Q: What does DFT (PBEsol) give for MgIr2Ga (Fm-3m)?
A: The ρ is 14.23 g/cc, the average nearest-neighbour interatomic distance is 2.627 Å, the a-axis length is 6.066 Å and the mean Mg-site bond distance (CN = 8) is 2.627 Å.

Task: estimate the r2SCAN meta-GGA result for VFe3 (Pm-3m) (remark: doubtful).
Answer: ρ 7.571 g/cc, average nearest-neighbour interatomic distance 2.568 Å, a-axis length 3.632 Å and mean Fe-site bond distance (CN = 12) 2.568 Å

Q: What does r2SCAN meta-GGA give for Mo4SiC2P (P-6m2)?
A: The ρ is 7.607 g/cc, the average nearest-neighbour interatomic distance is 2.246 Å, the a-axis length is 3.150 Å, the length of lattice vector c is 11.86 Å and the mean Mo-site bond distance (CN = 3) is 2.137 Å.

Task: estimate the r2SCAN+D3(BJ) result for HfZrSnSe6 (R3).
Answer: ρ 6.119 g/cc, average nearest-neighbour interatomic distance 2.683 Å, a-axis length 6.576 Å, length of lattice vector c 18.75 Å, avg. distance from Sn to its 6 NNs 2.713 Å and avg. distance from Zr to its 6 NNs 2.701 Å

Q: What does r2SCAN meta-GGA give for BeO (F-43m) ((001)-plane biaxial strain: -1.5%)?
A: The ρ is 3.079 g/cc, the average nearest-neighbour interatomic distance is 1.637 Å, the smallest first-neighbour distance of beryllium is 1.637 Å, the distance from beryllium to the furthest atom in its first coordination sphere is 1.637 Å and the lattice strain perpendicular to the (001) planes is 1.253 %.
In the lab, unstrained BeO (P63mc) shows a density of 3 g/cm³ (fiber).

Q: What does HSE06 hybrid DFT give for Y2Sc2GaN5 (Immm)?
A: The ρ is 5.463 g/cc, the average nearest-neighbour interatomic distance is 2.256 Å, the a-axis length is 3.263 Å, the b-axis lattice constant is 4.663 Å, the length of lattice vector c is 16.28 Å and the mean Ga-site bond distance (CN = 6) is 2.288 Å.

Task: estimate the r2SCAN meta-GGA result for Zr2TiNbGe2 (P-4m2).
Answer: ρ 7.064 g/cc, average nearest-neighbour interatomic distance 2.750 Å, avg. distance from Ti to its 8 NNs 2.721 Å and avg. distance from Nb to its 8 NNs 2.721 Å

Q: What does r2SCAN meta-GGA give for Zr4AgGa (I422)?
A: The ρ is 7.222 g/cc and the average nearest-neighbour interatomic distance is 2.828 Å.

Task: estimate the DFT (PBEsol) result for ScGa2AlN4 (P2/m).
Answer: ρ 5.774 g/cc, average nearest-neighbour interatomic distance 2.090 Å, a-axis length 5.162 Å, b-axis lattice constant 3.030 Å, length of lattice vector c 5.210 Å and β (conventional cell) 109.3 deg

Q: What does r2SCAN meta-GGA give for SrSi2 (P63/mmc)?
A: The ρ is 3.425 g/cc, the average nearest-neighbour interatomic distance is 2.659 Å, the a-axis length is 3.978 Å, the length of lattice vector c is 10.18 Å and the minimum Sr–neighbor distance d_min is 3.179 Å.
Experimentally, SrSi2 (cubic, P4332) has a density of 3.35 g/cm³.

Task: estimate the HSE06 hybrid DFT result for Sr4Ga6O12Te (I-43m).
Answer: ρ 4.058 g/cc, average nearest-neighbour interatomic distance 2.002 Å, a-axis length 9.622 Å and mean Ga-site bond distance (CN = 4) 1.834 Å

Q: What does DFT (PBEsol) give for Mo5Pt (Cmmm)?
A: The ρ is 12.21 g/cc, the average nearest-neighbour interatomic distance is 2.680 Å, the a-axis length is 4.274 Å, the b-axis lattice constant is 12.85 Å, the length of lattice vector c is 3.343 Å and the average distance from the Mo site to the atoms in its nearest-neighbour shell is 2.871 Å.

Q: What does r2SCAN meta-GGA give for CuCNTe (R3m)?
A: The ρ is 3.874 g/cc, the average nearest-neighbour interatomic distance is 1.570 Å, the a-axis length is 4.306 Å and the length of lattice vector c is 17.39 Å.

Task: estimate the r2SCAN meta-GGA result for BaAg2O2 (I41/amd).
Answer: ρ 6.898 g/cc, average nearest-neighbour interatomic distance 2.178 Å, a-axis length 5.856 Å, length of lattice vector c 10.81 Å and mean Ag-site bond distance (CN = 2) 2.077 Å

Task: estimate the HSE06 hybrid DFT result for CuIrS2 (R-3m).
Answer: ρ 7.177 g/cc, average nearest-neighbour interatomic distance 2.212 Å, a-axis length 3.595 Å, length of lattice vector c 19.84 Å and mean Cu-site bond distance (CN = 2) 2.159 Å

Q: What does r2SCAN meta-GGA give for Li2MgSnSe3S (P1)?
A: The ρ is 3.551 g/cc, the average nearest-neighbour interatomic distance is 2.477 Å, the a-axis length is 5.885 Å, the b-axis lattice constant is 5.928 Å, the length of lattice vector c is 7.055 Å and the mean Sn-site bond distance (CN = 4) is 2.508 Å.